compound & system & functional & remark & result \\
\hline
a free-standing (010) film of 6 cation layers cut from monoclinic (P21/c) HfO2 & with 2 × (O replaced by 2 F) on each face per 26 Å² cell & HSE06 on r2SCAN+rVV10 geometries & this method missed its lab check; the k-mesh can miss a band edge & ionization energy from the bulk VBM averaged over both surfaces 9.93 eV \\
M-phase (P21/c) Hf0.5Zr0.5O2 (-101) film with 7 layers of metal ions and vacuum on both sides & alternating Hf and Zr planes, bare surfaces & HSE06 on r2SCAN+rVV10 geometries & not checked against measurements; the k-mesh can miss a band edge & E_vac − E_VBM averaged over both surfaces 7.44 eV; electron affinity χ (two-surface average) 1.85 eV; computed Eg (counting any surface states) 5.6 eV \\
unsupported 6-cation-layer ZrO2 (010) slab cleaved from the antipolar Pbca phase & reference cell for hkl: 10.1 × 5.3 × 5.1 Å, adsorbate loading per face: 5 H2O per 51 Å² & r2SCAN+rVV10 & not checked against measurements; some molecules are loosely bound and turn easily; sensitive to the arrangement of H; the k-mesh can miss a band edge & E_vac − E_VBM averaged over both surfaces 6.62 eV; electron affinity χ (two-surface average) 2.24 eV; computed Eg (counting any surface states) 4.4 eV \\
a free-standing (0001) film of 8 cation layers cut from α (corundum, R-3c) Al2O3 & indexed on a 4.8 × 4.8 × 13.0 Å cell, with 1 × (O replaced by 2 Cl) on each face per 20 Å² cell & one-shot HSE06 on r2SCAN+rVV10 orbitals and geometries & this method missed its lab check; the k-mesh can miss a band edge & ionization energy from the bulk VBM averaged over both surfaces 10.86 eV \\